Task: estimate the DFT-r2SCAN result for a Ga atom (bonded to 4 O; 3.30 Å from the defect) at interstitial H (charge -1; as a hydroxyl; nearest metals Zn at 2.6 Å, Zn at 2.7 Å, In at 2.7 Å, Ga at 3.1 Å and Ga at 3.3 Å) in a-InGaZnO4 (remark: such values missed their lab check; a learned potential made the glass; metals trap two of the electrons, and in HSE06 such forms are almost never as stable as charge +1; includes a lasting rearrangement of the glass; the sign means little, as η is near 1).
Answer: quadrupole coupling C_Q of ⁷¹Ga 15.0 MHz and field-gradient asymmetry η 0.97

Q: What does LAK on r2SCAN geometries give for a Ga atom (bonded to 4 O; 3.04 Å from the defect) at an O vacancy (charge +2; the missing O was bonded to 1 In and 3 Ga; nearest metals Ga at 2.2 Å, In at 2.3 Å, Ga at 2.5 Å, Ga at 2.6 Å and Ga at 3.0 Å) in amorphous oxide with a metal composition of In:Ga:Zn = 1:3:2 (remark: such values missed their lab check; a learned potential made the glass)?
A: The quadrupole coupling C_Q of ⁷¹Ga is 12.4 MHz.

Task: estimate the DFT-r2SCAN result for a Ga atom (bonded to 4 O at 1.85 to 1.92 Å) in amorphous oxide with a metal composition of In:Ga:Zn = 1:1:2 (defect-free, melt-quenched sample 3) (remark: such values missed their lab check; a learned potential made the glass).
Answer: quadrupole coupling C_Q of ⁷¹Ga 17.4 MHz and field-gradient asymmetry η 0.52

Q: What does DFT-r2SCAN give for a Ga atom (bonded to 5 O; 3.71 Å from the defect) at an O vacancy (charge 0; the missing O was bonded to 2 In and 1 Ga; nearest metals Ga at 1.6 Å, In at 1.9 Å, In at 2.4 Å, Ga at 3.0 Å and Ga at 3.4 Å) in amorphous In-Ga oxide (In:Ga = 1:2) (remark: such values missed their lab check; a learned potential made the glass)?
A: The quadrupole coupling C_Q of ⁷¹Ga is 26.5 MHz and the field-gradient asymmetry η is 0.09.